Calculated properties

aqueous [AlCl2(H2O)4]⁺, octahedral, singlet
functional: B3LYP-D4/C-PCM with 12 explicit outer waters
remark: a structure keeps a stray imaginary mode
average bond distance r(Al–Cl): 2.389 Å
mean aluminum–oxygen distance for inner-sphere water ligands: 1.898 Å
count of donated hydrogen bonds to outer-sphere water: 8
number of hydrogen bonds donated to the solute by outer-shell water molecules: 3